Simulation summary

We ran PBE on TaNb2VO10 (#6) and found that its lattice constant a is 3.995 Å, its lattice parameter b is 3.793 Å, its lattice constant c is 12.76 Å, its mass density is 4.963 g/cm3, its avg. NN distance r_NN is 1.831 Å and its β (conventional cell) is 90.04 °.
We ran LDA on Pd2NiCd (#25) (moments aligned ferromagnetically) and found that its net magnetic moment μ is 0.08 μ_B/atom.
When Sr2TiTaO6 (P4/mmm) is calculated with LDA, the electronic DOS in a window of about ±0.2 eV centered on the Fermi energy is 0.194 states/eV per atom.
When hcp Pd is calculated with PW91, the K_0 is 166 GPa. Experimentally, Pd (cubic, Fm-3m) has a bulk modulus of 193.06 GPa (298 K).
When Ru2PdNi2Si10 (#160) is calculated with SCAN, the calculated band-gap energy is 0.00 eV.
When WMoS4 (#8) (under biaxial strain of -3.6% in the (100) plane) is calculated with GLLB-SC, the harmonic mean of the directional hole effective masses is 0.945 m₀.
When HfTaNbC3 (#156) (uniaxially strained by -2% along [0001]) is calculated with PBE, the lattice constant a is 3.223 Å, the lattice constant c is 7.691 Å, the mass density is 11.72 g/cm3, the avg. NN distance r_NN is 2.247 Å, the shortest C–neighbor distance in the first coordination shell is 2.224 Å and the longest C bond length in the first coordination shell is 2.300 Å.
We ran PBE on Pb2SnHgTe4 (P4/mmm) (remark: doubtful: it includes the strain energy of another functional's geometry) and found that its total energy with respect to the P4mm-ordered phase is 0.797 meV per atom.